[isotropic Eliashberg theory in r2SCAN] Al6Ag5 (space group #12): superconducting temperature by isotropic Eliashberg theory in r2SCAN, with any correction for spin-orbit coupling = 0.2 K